HfZrN [Cmmm], +1% uniaxial strain along [010] | DFT-PBEsol | min. optical phonon freq. at Γ (imag. as negative): 25.63 cm^-1